Simulation summary

compound, system, theory, remark, result
Si(100)-(2×1):Br with one Br per dimer Si atom, "one impact of a neutral 15 eV Ar atom, incident along the normal, aimed at a point 0.1 Å from the middle of the widest gap between the top atoms, on a line that passes 1.90 Å from Si 1.2 Å below the top and 0.15 Å from Si 2.5 Å below the top, slab at 0 K, depths below the host's highest atom, negative above it", r²SCAN molecular dynamics, "the total energy wasn't well conserved; one trajectory, not a mean", potential energy change at 661.5 fs 5.50 eV
bare m-HfO2(-111) surface, "one impact of a neutral 35 eV Ar atom, incident along the normal, aimed at a point 0.1 Å from the highest Hf atom, on a line that passes 1.69 Å from O at the top and 0.10 Å from Hf 0.9 Å below the top, slab at 0 K, depths below the host's highest atom, negative above it", r²SCAN molecular dynamics, "one trajectory, not a mean", potential energy change at 32.7 fs 7.22 eV; potential energy change at 40.7 fs 3.76 eV; potential energy change at 48.3 fs 5.69 eV; potential energy change at 55.8 fs 6.94 eV; potential energy change at 98.2 fs 13.00 eV; potential energy change at 181.8 fs 12.37 eV
rearranged form of amorphous SiO2 with F, "one impact of a neutral 15 eV Ar atom, incident along the normal, aimed at a point 0.1 Å from the highest Si atom, on a line that passes 0.89 Å from F 0.8 Å above the top and 0.10 Å from Si 0.4 Å below the top, slab at 0 K, depths below the host's highest atom, negative above it", r²SCAN molecular dynamics, "the total energy wasn't well conserved; one trajectory, not a mean; a learned potential made the glass", potential energy change at 1.3 fs -0.01 eV; potential energy change at 8.9 fs 0.10 eV; potential energy change at 16.7 fs 1.39 eV; potential energy change at 25.5 fs 4.56 eV; potential energy change at 39.3 fs 5.10 eV; potential energy change at 65.9 fs 9.70 eV
bare Pt(111), "one impact of a neutral 6.8 eV Xe atom, incident at 30° from the normal, on a line that passes 1.38 Å from Pt at the top and 1.69 Å from Pt at the top, slab at 0 K, depths below the host's highest atom, negative above it", r²SCAN molecular dynamics, "one trajectory, not a mean", potential energy change at 376.7 fs 1.01 eV; potential energy change at 418.7 fs 1.44 eV
bare W(100), "one impact of a neutral 8 eV He atom, incident along the normal, on a line that passes 1.86 Å from W at the top and 1.91 Å from W at the top, slab at 0 K, depths below the host's highest atom, negative above it", r²SCAN molecular dynamics, "one trajectory, not a mean", potential energy change at 0.7 fs 0.06 eV; potential energy change at 4 fs 0.22 eV; potential energy change at 7.4 fs 0.60 eV; potential energy change at 10.9 fs 1.37 eV; potential energy change at 14.7 fs 2.89 eV; potential energy change at 19.3 fs 5.13 eV
"(111) surface of copper, initially bare, with 4.6 bromine atoms added per square nanometer", "recoil ejection of Br from the surface, one trajectory with 3.613 eV imparted along the outward normal to Br lying 0.01 Å below the uppermost atom and held to the surface by 3 Br-Cu bonds, 0.66 nm² surface cell at 0 K", r²SCAN molecular dynamics, -, potential energy change at 17.54 fs 0.51 eV; potential energy change at 38.74 fs 1.33 eV; potential energy change at 64.41 fs 2.05 eV; potential energy change at 90.59 fs 2.51 eV; potential energy change at 126.33 fs 2.78 eV
graphite(0001), "one impact of a neutral 14 eV Ar atom, incident at 60° from the normal, on a line that passes 1.79 Å from C at the top and 1.37 Å from C at the top, slab at 0 K, depths below the host's highest atom, negative above it", r²SCAN molecular dynamics, "one trajectory, not a mean", potential energy change at 51.3 fs 2.64 eV; potential energy change at 70.5 fs 2.64 eV; potential energy change at 89.7 fs 2.58 eV; potential energy change at 118.4 fs 2.53 eV; potential energy change at 137.6 fs 2.11 eV; potential energy change at 179 fs 1.25 eV